1. ordered Ta0.8Nb0.2Ir (space group P4/mmm), Sc atom occupying a Ta lattice site (Sc_Ta) (site 2 of 2), 1 in 16: r2SCAN meta-GGA DOS within ~0.4 eV of E_F 0.733 states/eV per atom